{"compound": "amorphous Ga-Zn-O with Ga:Zn = 2:1", "system": "O atom (bonded to 3 Ga and 1 Zn; to 2 Ga and 2 Zn without the defect; 2.22 Å from the defect) at an O vacancy (charge +2; the missing O was bonded to 2 Ga and 2 Zn; nearest metals Ga at 2.1 Å, Ga at 2.3 Å, Zn at 2.4 Å, Zn at 2.7 Å and Ga at 3.6 Å)", "method": "LAK on r2SCAN geometries", "remark": "such values missed their lab check; a learned potential made the glass", "¹⁷O quadrupolar coupling constant C_Q [MHz]": 2.87}
{"compound": "In₂O₃ with an amorphous structure", "system": "O atom (bonded to 3 In at 2.06 to 2.17 Å), defect-free, quenched sample 6", "method": "LAK on r2SCAN geometries", "remark": "such values missed their lab check; a learned potential made the glass", "¹⁷O quadrupolar coupling constant C_Q [MHz]": 4.24}
{"compound": "amorphous phase of In-Ga-Zn-O with 5:1:3 cation stoichiometry", "system": "O atom (neighbours Ga at 1.89 Å (which has 4 O), Zn at 2.02 Å (4 O), In at 2.24 Å (6 O), In at 2.35 Å (5 O); 3.54 Å from the defect) at an O vacancy with one H 3.7 Å away (charge +1; as H on metal; the missing O was bonded to 3 In and 1 Zn; the metals nearest to the vacant site are Zn at 1.6 Å, In at 2.1 Å, In at 2.6 Å, Zn at 3.0 Å and In at 3.0 Å)", "method": "LAK on r2SCAN geometries", "remark": "such values missed their lab check; a learned potential made the glass; the sign means little, as η is near 1", "¹⁷O quadrupolar coupling constant C_Q [MHz]": 1.24, "EFG asymmetry parameter η": 0.61}
{"compound": "amorphous In-Ga-O with In:Ga = 1:2", "system": "O atom (bonded to 2 In and 2 Ga at 2.00 to 2.36 Å), defect-free, quenched sample 8", "method": "r2SCAN with semicore states", "remark": "such values missed their lab check; a learned potential made the glass", "¹⁷O quadrupolar coupling constant C_Q [MHz]": -2.82}
{"compound": "amorphous In-Ga oxide (In:Ga = 3:1)", "system": "O atom (bonded to 4 In; 3.11 Å from the defect) at interstitial H (charge +1; as a hydroxyl; nearest metals In at 2.4 Å, In at 2.6 Å, In at 2.6 Å, In at 2.8 Å and In at 2.9 Å)", "method": "HSE06 on r2SCAN geometries", "remark": "such values missed their lab check; a learned potential made the glass", "¹⁷O quadrupolar coupling constant C_Q [MHz]": 1.88}
{"compound": "amorphous phase of In-Ga-Zn-O with 4:1:1 cation stoichiometry", "system": "O atom (bonded to 3 In and 1 Ga; 3.84 Å from the defect) at an O vacancy holding one H (charge -1; as H on metal; the missing O was bonded to 4 In; nearest metals In at 1.6 Å, In at 2.0 Å, In at 2.3 Å, In at 2.7 Å and In at 3.8 Å)", "method": "r2SCAN meta-GGA", "remark": "such values missed their lab check; a learned potential made the glass; it may ionize in a larger cell; metals trap two of the electrons, and in HSE06 such forms are almost never as stable as charge +1", "¹⁷O quadrupolar coupling constant C_Q [MHz]": -2.32, "EFG asymmetry parameter η": 0.56}
{"compound": "amorphous phase of In-Ga-Zn-O with 3:1:1 cation stoichiometry", "system": "O atom (bonded to 2 In and 1 Zn; 3.89 Å from the defect) at an O vacancy holding two H (charge +2; as one H on metal and a hydroxyl; the missing O was bonded to 3 In and 1 Zn; nearest metals In at 2.1 Å, In at 2.2 Å, Zn at 2.7 Å, In at 2.7 Å and Zn at 2.9 Å)", "method": "HSE06 on r2SCAN geometries", "remark": "such values missed their lab check; a learned potential made the glass", "¹⁷O quadrupolar coupling constant C_Q [MHz]": 6.19}
{"compound": "amorphous In-Zn-O with In:Zn = 1:3", "system": "O atom (bonded to 1 In and 3 Zn; 2.52 Å from the defect) at an O vacancy holding one H (charge -1; as H on metal; the missing O was bonded to 2 In and 2 Zn; nearest metals Zn at 2.1 Å, In at 2.2 Å, In at 2.3 Å, Zn at 2.8 Å and Zn at 3.0 Å)", "method": "LAK on r2SCAN geometries", "remark": "such values missed their lab check; a learned potential made the glass; it may ionize in a larger cell; metals trap two of the electrons, and in HSE06 such forms are almost never as stable as charge +1", "¹⁷O quadrupolar coupling constant C_Q [MHz]": 2.11}
{"compound": "amorphous phase of In-Ga-Zn-O with 2:3:1 cation stoichiometry", "system": "O atom (bonded to 2 In and 2 Zn at 1.94 to 2.35 Å), defect-free, quenched sample 4", "method": "LAK on r2SCAN geometries", "remark": "such values missed their lab check; a learned potential made the glass", "¹⁷O quadrupolar coupling constant C_Q [MHz]": -2.96}
{"compound": "amorphous phase of In-Ga-Zn-O with 1:1:4 cation stoichiometry", "system": "O atom (bonded to 1 In, 2 Ga and 1 Zn; 3.77 Å from the defect) at an O vacancy (charge +2; the missing O was bonded to 4 Zn; nearest metals Zn at 1.9 Å, Zn at 2.0 Å, Zn at 2.2 Å, Zn at 2.5 Å and Zn at 3.4 Å)", "method": "LAK on r2SCAN geometries", "remark": "such values missed their lab check; a learned potential made the glass; includes a lasting rearrangement of the glass", "¹⁷O quadrupolar coupling constant C_Q [MHz]": 3.85}
{"compound": "amorphous phase of In-Ga-Zn-O with 3:2:1 cation stoichiometry", "system": "O atom (bonded to 2 In and 1 Zn; 2.95 Å from the defect) at an O vacancy holding one H (charge -1; as H on metal; the missing O was bonded to 3 In; nearest metals In at 1.9 Å, In at 2.0 Å, In at 2.4 Å, In at 3.0 Å and Ga at 3.5 Å)", "method": "HSE06 on r2SCAN geometries", "remark": "such values missed their lab check; a learned potential made the glass; metals trap two of the electrons, and in HSE06 such forms are almost never as stable as charge +1", "¹⁷O quadrupolar coupling constant C_Q [MHz]": 4.63}
{"compound": "amorphous In-Zn-O with In:Zn = 1:2", "system": "O atom (bonded to 4 Zn at 1.90 to 2.00 Å), defect-free, quenched sample 7", "method": "r2SCAN with semicore states", "remark": "such values missed their lab check; a learned potential made the glass; the sign means little, as η is near 1", "¹⁷O quadrupolar coupling constant C_Q [MHz]": -1.39}
{"compound": "amorphous In-Zn-O with In:Zn = 1:5", "system": "O atom (bonded to 1 In and 3 Zn; to 1 In and 2 Zn without the defect; 2.78 Å from the defect) at interstitial H (charge -1; as a hydroxyl; nearest metals Zn at 2.4 Å, Zn at 2.4 Å, Zn at 2.6 Å, Zn at 2.8 Å and In at 2.9 Å)", "method": "HSE06 on r2SCAN geometries", "remark": "such values missed their lab check; a learned potential made the glass; it may ionize in a larger cell; metals trap two of the electrons, and in HSE06 such forms are almost never as stable as charge +1", "¹⁷O quadrupolar coupling constant C_Q [MHz]": 2.72}
{"compound": "amorphous Ga-Zn-O with Ga:Zn = 5:1", "system": "O atom (bonded to 3 Ga; to 4 Ga without the defect; 2.93 Å from the defect) at an O vacancy with one H 2.1 Å away (charge -1; as H on metal; the missing O was bonded to 3 Ga; the metals nearest to the vacant site are Ga at 1.5 Å, Ga at 1.7 Å, Ga at 2.5 Å, Ga at 3.5 Å and Zn at 3.5 Å)", "method": "HSE06 on r2SCAN geometries", "remark": "such values missed their lab check; a learned potential made the glass; metals trap two of the electrons", "¹⁷O quadrupolar coupling constant C_Q [MHz]": 4.07}
{"compound": "amorphous Ga2O3", "system": "O atom (bonded to 4 Ga; to 3 Ga without the defect; 2.73 Å from the defect) at an O vacancy (charge 0; the missing O was bonded to 3 Ga; nearest metals Ga at 2.1 Å, Ga at 2.1 Å, Ga at 2.3 Å, Ga at 3.0 Å and Ga at 3.2 Å)", "method": "LAK on r2SCAN geometries", "remark": "such values missed their lab check; a learned potential made the glass", "¹⁷O quadrupolar coupling constant C_Q [MHz]": -2.58}
{"compound": "amorphous In-Ga-O with In:Ga = 2:1", "system": "O atom (bonded to 2 In and 1 Ga at 1.83 to 2.12 Å), defect-free, quenched sample 6", "method": "LAK on r2SCAN geometries", "remark": "such values missed their lab check; a learned potential made the glass", "¹⁷O quadrupolar coupling constant C_Q [MHz]": 4.90}
{"compound": "amorphous phase of In-Ga-Zn-O with 10:1:1 cation stoichiometry", "system": "O atom (bonded to 4 In; 3.08 Å from the defect) at interstitial H (charge -1; as H on metal; nearest metals In at 1.8 Å, In at 2.6 Å, In at 2.9 Å, In at 3.0 Å and In at 3.1 Å)", "method": "r2SCAN meta-GGA", "remark": "such values missed their lab check; a learned potential made the glass; the structure isn't a minimum in HSE06; usually not the lowest form at this charge", "¹⁷O quadrupolar coupling constant C_Q [MHz]": -2.64, "EFG asymmetry parameter η": 0.51}
{"compound": "amorphous In-Ga-O with In:Ga = 1:1", "system": "O atom (bonded to 4 In; to 3 In without the defect; 3.20 Å from the defect) at an O vacancy (charge +2; the missing O was bonded to 2 In and 1 Ga; nearest metals In at 1.9 Å, In at 2.3 Å, Ga at 2.6 Å, Ga at 3.1 Å and In at 3.2 Å)", "method": "r2SCAN meta-GGA", "remark": "such values missed their lab check; a learned potential made the glass", "¹⁷O quadrupolar coupling constant C_Q [MHz]": 3.03, "EFG asymmetry parameter η": 0.53}
{"compound": "InGaZnO₄ in a low-density amorphous state at 5.53 g/cm³", "system": "O atom (bonded to 1 In and 2 Zn; 2.79 Å from the defect) at interstitial H (charge +1; as a hydroxyl; nearest metals Ga at 2.3 Å, Zn at 2.4 Å, Zn at 2.5 Å, Zn at 2.5 Å and Ga at 2.9 Å)", "method": "r2SCAN meta-GGA", "remark": "such values missed their lab check; a learned potential made the glass", "¹⁷O quadrupolar coupling constant C_Q [MHz]": 3.48, "EFG asymmetry parameter η": 0.27}
{"compound": "amorphous phase of In-Ga-Zn-O with 1:4:1 cation stoichiometry", "system": "O atom (bonded to 1 In and 2 Ga at 1.81 to 2.07 Å), defect-free, quenched sample 5", "method": "r2SCAN with semicore states", "remark": "such values missed their lab check; a learned potential made the glass", "¹⁷O quadrupolar coupling constant C_Q [MHz]": 4.76}
{"compound": "amorphous Ga-Zn-O with Ga:Zn = 1:1", "system": "O atom (bonded to 2 Ga and 1 Zn; 3.55 Å from the defect) at interstitial H (charge +1; as a hydroxyl; nearest metals Zn at 2.3 Å, Zn at 2.4 Å, Zn at 2.4 Å, Zn at 2.6 Å and Ga at 3.6 Å)", "method": "LAK on r2SCAN geometries", "remark": "such values missed their lab check; a learned potential made the glass", "¹⁷O quadrupolar coupling constant C_Q [MHz]": 3.93}
{"compound": "amorphous In-Zn-O with In:Zn = 1:1", "system": "O atom (bonded to 2 In and 2 Zn at 2.00 to 2.21 Å), defect-free, quenched sample 7", "method": "r2SCAN with semicore states", "remark": "such values missed their lab check; a learned potential made the glass", "¹⁷O quadrupolar coupling constant C_Q [MHz]": 3.73}
{"compound": "amorphous In-Zn-O with In:Zn = 5:1", "system": "O atom (bonded to 4 In; to 3 In without the defect; 2.20 Å from the defect) at an O vacancy with one H 4.1 Å away (charge +1; as H on metal; the missing O was bonded to 4 In; the metals nearest to the vacant site are In at 2.2 Å, In at 2.3 Å, In at 2.5 Å, In at 2.7 Å and Zn at 2.9 Å)", "method": "HSE06 on r2SCAN geometries", "remark": "such values missed their lab check; a learned potential made the glass; the sign means little, as η is near 1", "¹⁷O quadrupolar coupling constant C_Q [MHz]": -0.79}
{"compound": "amorphous In-Zn-O with In:Zn = 2:1", "system": "O atom (bonded to 3 In and 1 Zn; 2.59 Å from the defect) at interstitial H (charge +1; as a hydroxyl; nearest metals Zn at 2.4 Å, In at 2.8 Å, In at 2.8 Å, In at 2.9 Å and In at 3.2 Å)", "method": "r2SCAN meta-GGA", "remark": "such values missed their lab check; a learned potential made the glass", "¹⁷O quadrupolar coupling constant C_Q [MHz]": 3.62, "EFG asymmetry parameter η": 0.69}
{"compound": "amorphous In-Ga-O with In:Ga = 1:5", "system": "O atom (bonded to 2 In and 2 Ga; 3.84 Å from the defect) at interstitial H (charge -1; as a hydroxyl; nearest metals Ga at 2.2 Å, Ga at 2.3 Å, Ga at 2.3 Å, Ga at 2.6 Å and Ga at 2.7 Å)", "method": "HSE06 on r2SCAN geometries", "remark": "such values missed their lab check; a learned potential made the glass; metals trap two of the electrons, and in HSE06 such forms are almost never as stable as charge +1; includes a lasting rearrangement of the glass", "¹⁷O quadrupolar coupling constant C_Q [MHz]": 3.82}
{"compound": "amorphous phase of In-Ga-Zn-O with 2:1:3 cation stoichiometry", "system": "O atom (bonded to 2 In and 2 Zn at 1.98 to 2.35 Å), defect-free, quenched sample 7", "method": "r2SCAN with semicore states", "remark": "such values missed their lab check; a learned potential made the glass", "¹⁷O quadrupolar coupling constant C_Q [MHz]": 2.22}
{"compound": "amorphous phase of In-Ga-Zn-O with 1:1:2 cation stoichiometry", "system": "O atom (bonded to 1 In, 1 Ga and 1 Zn; to 1 In, 1 Ga and 2 Zn without the defect; 3.33 Å from the defect) at interstitial H (charge -1; as H on metal; nearest metals Zn at 1.6 Å, Ga at 1.8 Å, Zn at 2.9 Å, Ga at 3.0 Å and Ga at 3.3 Å)", "method": "LAK on r2SCAN geometries", "remark": "such values missed their lab check; a learned potential made the glass; usually not the lowest form at this charge; includes a lasting rearrangement of the glass", "¹⁷O quadrupolar coupling constant C_Q [MHz]": 4.13}